Simulation summary

optB88-vdW//rev-vdW-DF2 run on CHCHC(ads) → CCHC(ads) + H(ads) on the Rh(211) surface (remark: not checked against measurements) finished: ΔEr (each adsorbed species calculated separately) = 0.46 eV
r2SCAN with semicore states run on low-density a-InGaZnO4 (ρ = 5.53 g/cm³), O atom (bonded to 2 In and 2 Zn at 2.04 to 2.21 Å), sample 2, generated by quenching, no defect introduced (remark: such values missed their lab check; a learned potential made the glass) finished: C_Q (e²qQ/h) of ¹⁷O = 0.91 MHz
scalar-relativistic ωB97M-V run on isolated neutral I–Ta atom pair, lowest electronic state found, head-on collision, vs. center-of-mass energy (remark: not checked against measurements) finished: r_min at 1000 eV = 0.747 Å, r_min at 3000 eV = 0.551 Å
r2SCAN ΔSCF on r2SCAN+rVV10 geometries run on pristine GaAs(110), C atom (bonded to 3 H and N; one of 2 alike) of intact adsorbed SiMe3(NMe2), adsorbed at an areal density of 0.74/nm² (remark: not checked against measurements) finished: C 1s core-level shift relative to C bonded to 3 H and one N in gas-phase SiMe3(NMe2) = -0.52 eV, initial-state contribution to the C 1s core-level shift relative to C bonded to 3 H and N in gas-phase SiMe3(NMe2) = 1.38 eV, final-state (relaxation) part of the C 1s binding-energy shift vs C bound to 3 H and one N in gaseous (dimethylamino)trimethylsilane = -1.90 eV